{"formula": "MgSc2Ge2(100) slab", "sg": "P4/mbm, no. 127", "case": "13.9 Å thick layer", "xc": "DFT-r2SCAN", "average nearest-neighbor distance [Å]": 2.656, "z_max − z_min of the slab's atomic positions [Å]": 12.58, "minimum distance between any two atoms [Å]": 2.485}
{"formula": "FrAuSe(100) slab", "sg": "Cmcm, no. 63", "case": "10.9 Å thick layer", "xc": "DFT-HSE06", "average nearest-neighbor distance [Å]": 2.850, "z_max − z_min of the slab's atomic positions [Å]": 7.419, "minimum distance between any two atoms [Å]": 2.433}
{"formula": "Ti2Mo(001) slab", "sg": "I4/mmm, no. 139", "case": "9.4 Å thick layer", "xc": "DFT-r2SCAN", "average nearest-neighbor distance [Å]": 2.671, "z_max − z_min of the slab's atomic positions [Å]": 7.528, "minimum distance between any two atoms [Å]": 2.646}
{"formula": "MgCdZnSe3(010) slab", "sg": "Imm2, no. 44", "case": "6.2 Å thick layer", "xc": "DFT-HSE06", "average nearest-neighbor distance [Å]": 2.508, "z_max − z_min of the slab's atomic positions [Å]": 4.532, "minimum distance between any two atoms [Å]": 2.428}
{"formula": "Ta2NiGe(010) slab", "sg": "P21/m, no. 11", "case": "5.4 Å thick layer", "xc": "DFT-r2SCAN", "average nearest-neighbor distance [Å]": 2.468, "z_max − z_min of the slab's atomic positions [Å]": 4.524, "minimum distance between any two atoms [Å]": 2.402}
{"formula": "Co3Zn(10-10) slab", "sg": "R-3m, no. 166", "case": "6.5 Å thick layer", "xc": "DFT-PBEsol", "average nearest-neighbor distance [Å]": 2.392, "z_max − z_min of the slab's atomic positions [Å]": 5.713, "minimum distance between any two atoms [Å]": 2.309}
{"formula": "Ni5CuAl4(110) slab", "sg": "P4/mmm, no. 123", "case": "4.1 Å thick layer", "xc": "DFT-r2SCAN", "average nearest-neighbor distance [Å]": 2.415, "z_max − z_min of the slab's atomic positions [Å]": 2.330, "minimum distance between any two atoms [Å]": 2.376}
{"formula": "BaTiNiAs2(100) slab", "sg": "I-4m2, no. 119", "case": "6.0 Å thick layer", "xc": "DFT-r2SCAN", "average nearest-neighbor distance [Å]": 2.579, "z_max − z_min of the slab's atomic positions [Å]": 4.479, "minimum distance between any two atoms [Å]": 2.295}
{"formula": "Bi2InSbTe6", "case": "(010) slab, ≈10-Å-thick layer with the outermost Sb substituted by Ga, indices in the ordered crystal's lattice basis", "xc": "DFT-PBEsol", "average nearest-neighbor distance [Å]": 3.029, "thickness between the outermost atoms [Å]": 6.259, "dNN between a substituted site and the rest of the film [Å]": 2.958}
{"formula": "TiS3", "sg": "Cmcm, no. 63", "case": "two-dimensional crystal, 2-layer", "xc": "HSE06+D3", "average nearest-neighbor distance [Å]": 2.227, "thickness between the outermost atoms [Å]": 14.66, "average layer-to-layer distance [Å]": 9.028}
{"formula": "Fe3Pd5", "sg": "P4/mmm", "case": "(110) surface, 9.6 Å film", "xc": "DFT-PBEsol", "average nearest-neighbor distance [Å]": 2.555, "z_max − z_min of the slab's atomic positions [Å]": 7.718, "minimum distance between any two atoms [Å]": 2.489}
{"formula": "Pd2AgCuIn(11-20) slab", "sg": "R3m, no. 160", "case": "7.2 Å thick layer", "xc": "DFT-r2SCAN", "average nearest-neighbor distance [Å]": 2.598, "z_max − z_min of the slab's atomic positions [Å]": 7.134, "minimum distance between any two atoms [Å]": 2.440}